* La₂CuBi₄ (No. 115): r²SCAN intermediate-to-maximum principal plasma frequency ratio 1, solar absorptivity of a planar surface 45 %, daylight transmittance at a film thickness of 10 nm 34 %, negative of the ratio of the real to the imaginary part of the permittivity at 633 nm 0.00, reflectance (633 nm) 42 %, polarization-dependent reflectance difference (633 nm) 1 points